Computed values

Task: estimate the r²SCAN result for a slab cut parallel to the (11-20) plane of LaSi3Ta (roughly 9 angstroms thick, using the ordered phase's crystallographic axes, outermost silicon atoms replaced by tin).
Answer: work function 4.19 eV

Q: What does GGA-PBEsol give for the (100) surface plane of Nb2Pd (I4/mcm) (thickness t = 9.5 Å)?
A: The work function is 4.29 eV.

Q: What does GGA-PBEsol give for the (110) surface plane of FeIr2Rh (Pmm2) (thickness t = 4.3 Å) (remark: not the ground state)?
A: The work function is 5.31 eV.

Task: estimate the GGA-PBEsol result for the (111) surface plane of CoCu2 (Fm-3m) (thickness t = 15.6 Å).
Answer: work function 4.92 eV

Q: What does HSE12s give for the (010) surface plane of Ga2La5 (Ibam) (thickness t = 15.0 Å)?
A: The work function is 2.58 eV.

Q: What does r²SCAN give for the (010) surface of FeB4 (Pnnm) (5.3 Å film) (remark: doubtful)?
A: The work function is 5.72 eV.

Task: estimate the r²SCAN result for the (100) surface plane of LaNiP2Rh (P4/nmm) (thickness t = 10.2 Å).
Answer: work function 3.86 eV

Q: What does r²SCAN give for the (10-10) surface plane of AuBi2Ni (P-3m1) (thickness t = 15.0 Å)?
A: The work function is 4.19 eV.

Q: What does DFT-LDA give for a slab cut parallel to the (001) plane of Co3Ru2 (roughly 13 Å in thickness, a {110} face of the cubic parent, outermost ruthenium substituted with iridium)?
A: The work function is 5.32 eV.

Q: What does DFT-LDA give for the (100) surface plane of D1a MoNi4 (thickness t = 5.7 Å)?
A: The work function is 5.04 eV.

Task: estimate the HSE result for the (11-20) surface plane of CaGe3V (P6_3/mmc) (thickness t = 12.3 Å).
Answer: work function 4.55 eV

Task: estimate the r²SCAN result for the (110) surface plane of N5Zr6 (C2/m) (thickness t = 13.9 Å).
Answer: work function 3.36 eV

Task: estimate the HISS result for the (100) surface of Cu5Ge (Cmmm) (7.3 Å film).
Answer: work function 4.61 eV

Q: What does HSE give for a slab cut parallel to the (110) plane of AuCaLaPd (thickness ≈ 10 Å, Cu substituted for the outermost Au)?
A: The work function is 2.60 eV.

Task: estimate the DFT-LDA result for a 2D sheet of In4S2Se3Te (Pm) (thickness of 2 layers) (remark: doubtful).
Answer: work function 5.81 eV

Q: What does HISS give for the (11-20) surface of Ta4SnC2As (P-6m2) (8.1 Å film)?
A: The work function is 4.29 eV.

Task: estimate the r²SCAN result for the (10-10) surface of Y3PtPd2Sn3 (P-62m) (19.3 Å film).
Answer: work function 3.19 eV

Task: estimate the TASK result for the (110) surface plane of beta-platinum dioxide (Pnnm) (thickness t = 15.9 Å).
Answer: work function 6.88 eV

Q: What does DFT-LDA give for the (100) surface plane of Au2InNi (I4/mmm) (thickness t = 6.1 Å)?
A: The work function is 4.90 eV.

Task: estimate the r2SCAN+rVV10 result for the (10-10) surface of TaN (P-62m) (16.5 Å film).
Answer: work function 4.67 eV
In experiments on TaN (phase not stated), the work function is 4.3 eV (film, approximate, gate metal).

Task: estimate the GGA-PBEsol result for a neutral Au vacancy in a sheet of AuCoF6 (32-atom cell).
Answer: work function 7.78 eV

Q: What does r2SCAN+rVV10 give for the (001) surface plane of NbRh8 (I4/mmm) (thickness t = 3.8 Å)?
A: The work function is 5.02 eV.

Q: What does GGA-PBEsol give for the (100) surface plane of CuHfPdSi2 (I-4m2) (thickness t = 5.6 Å)?
A: The work function is 4.71 eV.

Task: estimate the r²SCAN result for the (001) surface of RuAl2 (I4/mmm) (16.8 Å film).
Answer: work function 2.98 eV